Calculated properties

vdW-DF2 run on ZnAl₄P₄S in R3m, No. 160 (remark: doubtful) finished: mean electron mass = 0.39 m_e
r2SCAN run on BaPdO₃ in P6₃22, No. 182 (remark: doubtful) finished: mean electron mass = 2.02 m_e
rVV10 run on PbSbO₂F in P2₁/m, No. 11 (remark: doubtful) finished: mean electron mass = 0.88 m_e
r2SCAN run on Ba₂ScAgO₄ in P4/mmm, No. 123 finished: mean electron mass = 1.56 m_e
AM05 run on Cd₂Zn₆S₅Se₃ in P3m1, No. 156 finished: mean electron mass = 0.13 m_e
BEEF-vdW run on Na₂Bi₂O₂SSe in P4mm, No. 99 finished: mean electron mass = 0.27 m_e
LDA run on K₄SSe in R3̄m, No. 166 finished: mean electron mass = 0.32 m_e
HISS run on scandium tantalate in Cmmm, No. 65 (remark: doubtful) finished: mean electron mass = 0.89 m_e
r2SCAN+D3(BJ) run on SrAs₂Sc₂O₇ in R32, No. 155 finished: mean electron mass = 5.10 m_e
HLE17 run on MgCdO₂ in R3m, No. 160 finished: mean electron mass = 0.34 m_e
LDA run on Ga₆P₃Sb₂As in Cm, No. 8 (remark: doubtful: the gap is so narrow that the bands may be inverted) finished: mean electron mass = 0.21 m_e
r2SCAN run on Al₄GaN₅ in Immm, No. 71 finished: mean electron mass = 0.55 m_e